With DD-r2SCAN + one-dimensional multiphonon theory with HSE06 coupling, we obtain for the H-Ca pair (H$_{\mathrm{i}}$–Ca$_{\mathrm{Ga}}$) in wurtzite GaN (net spin moment: 1 μB for charge +1, 0 μB for charge 0) (remark: from an extrapolated curve; such values missed their lab check badly, and real capture can be far faster) a direct multiphonon capture cross-section at 300 K (hole capture at charge 0) of 1.2e-14 cm².
With HISS + one-dimensional multiphonon theory with HSE06 coupling, we obtain for a Li dopant on a Zn site (Li$_{\mathrm{Zn}}$) in monoclinic GaInO$_4$Zn (space group P2/m) (ordered cations, spin moment of 1 μB in the 0 charge state and 0 μB in the -1 charge state) (remark: such values missed their lab check badly, and real capture can be far faster) a direct multiphonon capture cross-section at 300 K (electron capture at charge 0) of 3.9e-21 cm².
Calculations on the C self-interstitial (C$_{\mathrm{i}}$) in 4H-CSi (net spin moment: 0 μB for charge +2, 1 μB for charge +1) with HISS + one-dimensional multiphonon theory with HSE06 coupling (remark: such values missed their lab check badly, and real capture can be far faster) yield a direct multiphonon capture cross-section at 300 K (hole capture at charge +1) of 3.1e-19 cm².
Calculations on a vacancy of O in HfO2 (space group Pca21) (on the O site with 4 Hf neighbours at a mean 2.18 Å, net spin 0 μB at charge 0 and 1 μB at charge -1) with HISS + one-dimensional multiphonon theory with HSE06 coupling (remark: from an extrapolated curve; such values missed their lab check badly, and real capture can be far faster) yield a direct multiphonon capture cross-section at 300 K (electron capture at charge 0) of 9.8e-15 cm².
With DD-r2SCAN + one-dimensional multiphonon theory with HSE06 coupling, we obtain for Ir in an interstitial position (Ir$_{\mathrm{i}}$) in diamond cubic Si (net spin moment: 0 μB for charge +1, 1 μB for charge 0) (remark: the spin is unsure; from an extrapolated curve; such values missed their lab check badly, and real capture can be far faster) a direct multiphonon capture cross-section at 300 K (hole capture at charge 0) of 7.6e-15 cm².
With HISS + one-dimensional multiphonon theory with HSE06 coupling, we obtain for the H-H pair (H$_{\mathrm{i}}$–H$_{\mathrm{i}}$) in low quartz (O$_2$Si) (net spin moment: 1 μB for charge -1, 0 μB for charge -2) (remark: one charge is never the lowest (negative U); the pair isn't bound at some charges; one vibration describes it poorly; the repulsion is overstated; depends on where the coupling is taken; such values missed their lab check badly, and real capture can be far faster) a direct multiphonon capture cross-section at 300 K (electron capture at charge -1) of 2.5e-20 cm².
With HSE06 + one-dimensional multiphonon theory, we obtain for H in an interstitial position (H$_{\mathrm{i}}$) in beta-N$_4$Si$_3$ (total spin moment of 1 μB in the 0 charge state and 0 μB in the -1 charge state, with a metastable structure in the 0 charge state) (remark: one charge is never the lowest (negative U); such values missed their lab check badly, and real capture can be far faster) a direct multiphonon capture cross-section at 300 K (electron capture at charge 0) of 4.1e-20 cm², a direct multiphonon capture cross-section at 150 K (electron capture at charge 0) of 2.4e-20 cm², a direct multiphonon capture cross-section at 450 K (electron capture at charge 0) of 1.2e-19 cm², a direct multiphonon capture coefficient at 300 K (electron capture at charge 0) of 5.7e-13 cm³/s and an activation energy of the capture cross-section near 300 K (electron capture at charge 0) of 0.05 eV.
With HSE06 + one-dimensional multiphonon theory, we obtain for As on O's site in β-Ga2O3 (space group C2/m) (on the O site with 3 Ga neighbours at a mean 1.91 Å, net spin 1 μB at charge 0 and 0 μB at charge -1) (remark: one charge is never the lowest (negative U); the host also self-traps holes; from an extrapolated curve; other routes probably dominate; such values missed their lab check badly, and real capture can be far faster) a direct multiphonon capture cross-section at 300 K (hole capture at charge -1) of 2.4e-22 cm², a direct multiphonon capture cross-section at 150 K (hole capture at charge -1) of 1.8e-23 cm², a direct multiphonon capture cross-section at 450 K (hole capture at charge -1) of 4e-21 cm², a direct multiphonon capture coefficient at 300 K (hole capture at charge -1) of 1.4e-15 cm³/s and an activation energy of the capture cross-section near 300 K (hole capture at charge -1) of 0.15 eV.